First-principles data

| compound | symmetry | method | remark | E_mix (ref. Cu2ZnGeS2Te2 and Cu2ZnGeS2Se2, both C2) [meV atom⁻¹] |
|---|---|---|---|---|
| ordered Cu2ZnGeS2Te0.5Se1.5 | P1 | HISS+SOC | doubtful: it includes the strain energy of another functional's geometry | 7.111 |